DFT results

Compound; Space group; Case; Theory; Remark; Result
hexagonal InTi4C2P; P-6m2; (11-20) surface plane, 6.2 Å thick layer; r2SCAN; -; surface energy γ 2.27 J/m²
IrGa2O6; -; (010) film, about 10 Å thick (on the ordered crystal's own axes); HSE06; -; theoretical electronic band gap 0.00 eV
rhombohedral SnSc8Ge3Se4; R-3m; -; PET-OMAD-S (machine-learned potential); -; elastic Debye temperature θ_D 348.3 K
tetragonal GaIn3Zr12; P4/mmm; neutral Zr antisite on the In site (site 1 of 2), 32 atoms per supercell, pure elements as reference; PBEsol; -; ΔE_f 1.80 eV
monoclinic BaCO3; -; Ge-for-C substitution, 1 out of 8; evGW0@PBEsol; -; "theoretical maximum gap around the Fermi energy 5.970 eV; theoretical occupied-unoccupied gap 5.970 eV"
hexagonal InAu; P6_3/mmc; (10-10) surface plane, 3.7 Å thick layer; HSE06; doubtful; density of electronic states g(E) within roughly 0.2 eV on either side of the Fermi level 0.406 states/eV per atom
BaCuAs; P213; (001) surface, 13.2 Å film; PET-OMAD-S+D3(BJ) (machine-learned potential); -; surface energy γ 1.02 J/m²
triclinic SbP; P-1; -; r2SCAN+D3(BJ); -; atomic volume 25.4 Å³/atom
cubic Cu3AsS4; P-43m; vanadium-for-As substitution, 1 out of 4; PBEsol; -; substitution energy -2.17 eV
monoclinic In2Co3O8; C2/m; -; r2SCAN+rVV10; doubtful: it includes the strain energy of another functional's geometry; formation enthalpy -1.54 eV/atom
rhombohedral Cr3Nb2Si; R-3m; neutral Cr vacancy, 24 atoms per supercell, pure elements as reference; LAK; doubtful: it includes the strain energy of another functional's geometry; ΔE_f 2.45 eV
hexagonal HfO; P-62m; -; HSE06; -; atomic volume 12.4 Å³/atom
tetragonal TiCs2Br5I; I4mm; -; HSE06; doubtful; m_e* 2.30 m_0
tetragonal AlGaCu2Pd2Zr2; P-4m2; -; r2SCAN; -; atomic volume 15.8 Å³/atom
monoclinic AuRh2La2; P2/m; -; MACE-MPA-0 (machine-learned potential); -; bulk modulus 77 GPa
TiLiSi2O6 clinopyroxene; C2/c; (001) surface plane, 9.9 Å thick layer; PBEsol; -; E_vac − E_VBM 5.71 eV